First-principles data

## amorphous form of InGaZnO<sub>4</sub>, In atom (bonded to 5 O; 2.84 Å from the defect) at interstitial H (charge +1; as a hydroxyl; nearest metals Zn at 2.5 Å, Zn at 2.5 Å, In at 2.6 Å, In at 2.8 Å and In at 3.1 Å)
r2SCAN results
remark: not checked against measurements; a learned potential made the glass; includes a lasting rearrangement of the glass; without the cell's charged background, about 0.2 eV higher per unit of positive charge; with the core hole its sign may differ
ΔE<sub>B</sub>(In 1s, initial state) with respect to the pristine-film In average: 0.27 eV
initial-state ΔBE(In 1s) vs. the same atom without the defect: 0.38 eV